{"formula": "amorphous In-Ga-Zn-O (In:Ga:Zn = 3:1:2)", "case": "O atom (neighbours Ga at 1.86 Å (which has 5 O), Zn at 1.96 Å (4 O), In at 2.08 Å (6 O); 2.16 Å from the defect) at an O vacancy (charge +2; the missing O was bonded to 2 In and 1 Ga; nearest metals In at 2.2 Å, In at 2.5 Å, Ga at 3.0 Å, Ga at 3.1 Å and In at 3.3 Å), smeared by 1 eV, energy axis anchored to the peak position measured for ZnO", "xc": "LAK with a full core hole on r2SCAN geometries", "remark": "such values missed their lab check; a learned potential made the glass; includes a lasting rearrangement of the glass", "O K-edge XANES onset energy at σ = 0.25 Mb [eV]": 531.66, "center of gravity of the O K-edge absorption from 528 to 548 eV [eV]": 538.27, "oxygen K-edge absorption peak energy (1st of 2 peaks) [eV]": 534.5, "O K-edge absorption peak energy (2nd of 2 peaks) [eV]": 539.2}
{"formula": "amorphous In-Ga-Zn oxide (In:Ga:Zn = 4:2:3)", "case": "O atom (neighbours Ga at 1.81 Å (which has 4 O), Zn at 1.92 Å (4 O), In at 2.23 Å (5 O); 3.45 Å from the defect) at an O vacancy (charge 0; the missing O was bonded to 2 In and 2 Zn; nearest metals In at 1.7 Å, In at 2.2 Å, Zn at 2.2 Å, Zn at 2.6 Å and In at 3.4 Å), 1 eV broadening, energy scale calibrated to ZnO's measured peak", "xc": "LAK with a full core hole on r2SCAN geometries", "remark": "such values missed their lab check; a learned potential made the glass", "O K-edge XANES onset energy at σ = 0.25 Mb [eV]": 531.66, "center of gravity of the O K-edge absorption from 528 to 548 eV [eV]": 538.48, "oxygen K-edge absorption peak energy (1st of 3 peaks) [eV]": 535.8, "O K-edge absorption peak energy (2nd of 3 peaks) [eV]": 543.0, "position of the 3rd of 3 oxygen K-edge X-ray absorption peaks [eV]": 545.9}
{"formula": "a-InGaZnO4", "case": "O atom (neighbours Zn at 1.91 Å (which has 4 O), Zn at 2.06 Å (5 O), In at 2.15 Å (5 O), In at 2.35 Å (6 O); 1.79 Å from the defect) at an O vacancy (charge +2; the missing O was bonded to 1 In, 1 Ga and 1 Zn; nearest metals In at 2.1 Å, Ga at 2.3 Å, Zn at 2.4 Å, In at 3.0 Å and In at 3.4 Å), smeared by 1 eV, energy axis anchored to the peak position measured for ZnO", "xc": "r2SCAN with half a core hole", "remark": "such values missed their lab check; a learned potential made the glass", "O K-edge XANES onset energy at σ = 0.25 Mb [eV]": 531.33, "center of gravity of the O K-edge absorption from 528 to 548 eV [eV]": 538.31, "oxygen K-edge absorption peak energy (1st of 3 peaks) [eV]": 534.2, "O K-edge absorption peak energy (2nd of 3 peaks) [eV]": 537.2, "position of the 3rd of 3 oxygen K-edge X-ray absorption peaks [eV]": 541.6}
{"formula": "amorphous In-Ga oxide (In:Ga = 1:1)", "case": "O atom (neighbours Ga at 1.88 Å (which has 4 O), Ga at 1.93 Å (5 O), Ga at 1.98 Å (5 O)), defect-free, quenched sample 2, 1 eV broadening, energy scale calibrated to ZnO's measured peak", "xc": "r2SCAN with a full core hole", "remark": "such values missed their lab check; a learned potential made the glass", "O K-edge XANES onset energy at σ = 0.25 Mb [eV]": 532.66, "center of gravity of the O K-edge absorption from 528 to 548 eV [eV]": 538.69, "oxygen K-edge absorption peak energy (1st of 2 peaks) [eV]": 535.0, "O K-edge absorption peak energy (2nd of 2 peaks) [eV]": 537.8}
{"formula": "amorphous In-Ga-Zn-O (In:Ga:Zn = 5:1:3)", "case": "O atom (neighbours In at 2.13 Å (which has 6 O), In at 2.16 Å (5 O), In at 2.27 Å (5 O), In at 2.28 Å (6 O)), no defects, quench #4, broadening = 1 eV, energy calibrated to expt. ZnO peak", "xc": "r2SCAN with a full core hole", "remark": "such values missed their lab check; a learned potential made the glass", "O K-edge XANES onset energy at σ = 0.25 Mb [eV]": 531.89, "center of gravity of the O K-edge absorption from 528 to 548 eV [eV]": 537.84, "oxygen K-edge absorption peak energy (1st of 2 peaks) [eV]": 533.6, "O K-edge absorption peak energy (2nd of 2 peaks) [eV]": 537.9}
{"formula": "amorphous In-Ga-Zn-O (In:Ga:Zn = 1:3:2)", "case": "O atom (neighbours Ga at 1.86 Å (which has 4 O), Zn at 2.09 Å (4 O), In at 2.13 Å (5 O), In at 2.39 Å (6 O)), no defects, quench #2, broadening = 1 eV, energy calibrated to expt. ZnO peak", "xc": "r2SCAN with half a core hole", "remark": "such values missed their lab check; a learned potential made the glass", "O K-edge XANES onset energy at σ = 0.25 Mb [eV]": 532.19, "center of gravity of the O K-edge absorption from 528 to 548 eV [eV]": 538.75, "oxygen K-edge absorption peak energy (1st of 2 peaks) [eV]": 534.2, "O K-edge absorption peak energy (2nd of 2 peaks) [eV]": 536.8}
{"formula": "a-In2O3", "case": "O atom (neighbours In at 2.04 Å (which has 4 O), In at 2.09 Å (5 O), In at 2.14 Å (4 O)), no defects, quench #3, broadening = 1 eV, energy calibrated to expt. ZnO peak", "xc": "r2SCAN with half a core hole", "remark": "such values missed their lab check; a learned potential made the glass", "O K-edge XANES onset energy at σ = 0.25 Mb [eV]": 530.98, "center of gravity of the O K-edge absorption from 528 to 548 eV [eV]": 538.08, "oxygen K-edge absorption peak energy (1st of 5 peaks) [eV]": 532.6, "O K-edge absorption peak energy (2nd of 5 peaks) [eV]": 535.3, "position of the 3rd of 5 oxygen K-edge X-ray absorption peaks [eV]": 536.6, "energy of the 4th of 5 peaks in the oxygen K-edge X-ray absorption spectrum [eV]": 538.8}
{"formula": "amorphous In-Ga-Zn-O (In:Ga:Zn = 1:3:6)", "case": "O atom (neighbours Ga at 1.92 Å (which has 5 O), Zn at 1.96 Å (4 O), Zn at 1.97 Å (5 O), Zn at 2.09 Å (5 O)), no defects, quench #2, broadening = 1 eV, energy calibrated to expt. ZnO peak", "xc": "r2SCAN with half a core hole", "remark": "such values missed their lab check; a learned potential made the glass", "O K-edge XANES onset energy at σ = 0.25 Mb [eV]": 531.95, "center of gravity of the O K-edge absorption from 528 to 548 eV [eV]": 539.15, "oxygen K-edge absorption peak energy (1st of 3 peaks) [eV]": 534.0, "O K-edge absorption peak energy (2nd of 3 peaks) [eV]": 536.7, "position of the 3rd of 3 oxygen K-edge X-ray absorption peaks [eV]": 541.8}